Simulation summary

Q: What does optB88-vdW//rev-vdW-DF2 give for CH2/Ru(0001) precovered with p-cymene at a density of 0.6 nm⁻² (1.59 nm² cell, cymene: p-cymene) (remark: the same calculation in rev-vdW-DF2 missed its lab check on clean surfaces)?
A: The E_form using CH4 gas and H2 gas as references is 0.55 eV.